2H-tungsten diselenide, Ru_W
functional: HSE06 hybrid DFT
distance from the Ru atom to its nearest neighbour, Se (charge 0): 2.42 Å
displacement of the Ru atom from the lattice site (charge 0): 0.31 Å
distance from the Ru atom to its nearest neighbour, Se (charge -1): 2.43 Å
displacement of the Ru atom from the lattice site (charge -1): 0.31 Å

wurtzite cadmium selenide in P63mc, Ru_Cd
functional: DD-RSH-CAM
distance from the Ru atom to its nearest neighbour, Se (charge +2): 2.35 Å
displacement of the Ru atom from the lattice site (charge +2): 0.02 Å
distance from the Ru atom to its nearest neighbour, Se (charge +1): 2.53 Å
displacement of the Ru atom from the lattice site (charge +1): 0.01 Å
distance from the Ru atom to its nearest neighbour, Se (charge 0): 2.58 Å
displacement of the Ru atom from the lattice site (charge 0): 0.02 Å

Ru on Pt's site in free-standing monolayer 1T-PtSe2
functional: HSE06 hybrid DFT
remark: such sites, shapes and spins missed their lab check
distance from the Ru atom to its nearest neighbour, Se (charge +1): 2.38 Å
Bader charge of the Ru atom (charge +1): 0.54 e
net spin moment (charge 0): 2 μB
distance from the Ru atom to its nearest neighbour, Se (charge 0): 2.45 Å
Bader charge of the Ru atom (charge 0): 0.69 e
net spin moment (charge -1): 1 μB